| Compound | Space group | System | Method | Remark | Result |
|---|---|---|---|---|---|
| InGaZnO4 | P2/m | complex formed by a missing Ga atom and Al incorporated on the Ga sublattice (v_Ga–Al_Ga), Ga and Zn ordered in rows, charge -2, spin 1/2, about Cs symmetry, nucleus: Al with 5 O at 1.81 to 1.91 Å, part of the defect, 1.83 Å from the atom with the most spin | r2SCAN on HSE06 geometries | the isotropic part lacks core polarization | isotropic hyperfine parameter a for ²⁷Al -27.7 MHz; axial hyperfine coupling constant b of ²⁷Al with A∥ = a + 2b 0.57 MHz |
| α-Al2O3 | R-3c | complex formed by Cl incorporated on the O sublattice and C incorporated on the O sublattice (Cl_O–C_O), charge +1, atom: C with 4 Al at 1.97 to 2.08 Å and 1 Cl at 1.99 Å, part of the defect | PBEsol ΔSCF on r2SCAN geometries | such values missed their lab check; less sure, as charge may have moved towards the hole | ΔEB(C 1s) relative to C_Al (q = +1) -7.56 eV |
| a-SiO2 with a low mass density | - | reaction Si-O + H2O → Si-OH + H-O of one molecule with one Si-O bond, at one 1.63 Å bond selected for low transition-state and product energies, attacked Si coordinated by 4 O, leaving O by 2 Si, Si–O–Si angle 160° | r2SCAN+rVV10 | this method missed its lab check on reaction energies; the glass is a bond-switching model | energy of reaction from the separated gas molecule and glass, negative when energetically favored -0.63 eV |
| a free-standing (010) film of 3 cation layers cut from monoclinic (P21/c) Hf0.5Zr0.5O2 | - | Hf and Zr in alternate planes, bare | r2SCAN+rVV10 | not checked against measurements; it may have no barrier to the lower form; only metastable | mean M–(μ_2-O) bond distance on the face with the lower vacuum energy level 1.97 Å; ⟨q_Bader⟩ of O bound to 2 cations at the lower-E_vac surface -1.23 e; mean M–(μ_3-O) bond distance on the face with the lower vacuum energy level 2.12 Å; ⟨q_Bader⟩ of O bound to 3 cations at the lower-E_vac surface -1.34 e |
| step in which adsorbed CH3C(O)NCH2 and adsorbed O react to give adsorbed CH3C(O)NCH and adsorbed OH on Ni(111) | - | - | harmonic transition-state theory on rev-vdW-DF2 | this method missed its lab check on barriers | log10 of the forward rate constant in s⁻¹ at 200 °C, per site at unit coverages 0.0; log10 of the forward rate constant in s⁻¹ at 300 °C, per site at unit coverages 2.4; log10 of the forward rate constant in s⁻¹ at 400 °C, per site at unit coverages 4.0; log10 of the reverse reaction rate per site in s⁻¹ at unit coverages and 300 °C 4.1 |
| amorphous ternary oxide containing indium and gallium in a mole ratio of 1 to 5 | - | O atom (of a hydroxyl; neighbours Ga at 2.07 Å (which has 5 O), In at 2.24 Å (6 O), In at 2.26 Å (6 O); H at 0.978 Å; 0.98 Å from the defect) at interstitial H (charge +1; as a hydroxyl; nearest metals In at 2.4 Å, Ga at 2.5 Å, In at 2.6 Å, Ga at 3.0 Å and Ga at 3.4 Å) | DFT-r2SCAN | such values missed their lab check; a learned potential made the glass | ¹⁷O C_Q -5.28 MHz; quadrupolar asymmetry 0.23 |
| gaseous Fe(C2H4)(CO)4 | - | name: tetracarbonyl(ethylene)iron | PBE0-D3(BJ)//ωB97X-D3(BJ) | not checked against measurements; the double hybrid and the other functionals disagree | VIE 8.23 eV; IP_ad 7.42 eV; EA_ad (anion is a loosely bound fragment complex) 1.16 eV |
| gaseous Ti(GeH3)Cl3 | - | name: trichloro(germyl)titanium | r2SCAN-D4//ωB97X-D3(BJ) | not checked against measurements | VIE 9.35 eV; IE_ad (rearranged cation structure) 8.32 eV; VEA 1.89 eV; adiabatic electron affinity EA_ad 2.49 eV; vertical electron detachment energy of the anion 2.76 eV |
| reaction IrCp(CO)2* + H* → Ir(CO)2* + CpH* on Ir(111) | - | - | optB88-vdW//rev-vdW-DF2 | the same calculation in rev-vdW-DF2 missed its lab check; the saddle is only one stage's, and another may be higher; a lower path, on which other bonds change too, may exist; DFT didn't follow the whole path | activation energy Ea (reference: reactants adsorbed separately) 1.19 eV |
| m-HfO2 | - | complex formed by Sc incorporated on the Hf sublattice and C incorporated on the O sublattice (Sc_Hf–C_O), net charge +3, oxygen site of coordination number 3, defect symmetry C1 | RPBE at r2SCAN's lattice | - | mean separation of the defect's carbon atom from 2 neighbouring oxygen atoms 1.347 Å |
| 3C-SiC | F-43m | missing Si atom (v_Si), net spin moment: 1 μB for charge +1, 0 μB for charge 0 | DFT-r2SCAN | the same atoms are lower as another defect; may be a broken-symmetry spin state; the spin is unsure; one charge would lose its carrier to a band; depends on the cell's size | ΔQ (+1/0) 0.34 amu^½ Å; ΔR_max between charge states +1 and 0 0.03 Å |
| pristine copper (111) substrate | - | Si atom (in C3H9Si; bonded to 3 C, and to 2 Cu of the surface) of the adsorbed product of the step SiMe3(NMe2) → SiMe3* + NMe2*, surface coverage 1.14 nm⁻² | RPBE ΔSCF on r2SCAN+rVV10 geometries | its lab check passed, but had no case like this; the product may have lower forms | binding energy Eb of the silicon 2p3/2 level with respect to the Fermi energy after calibration to one experimental line 99.59 eV |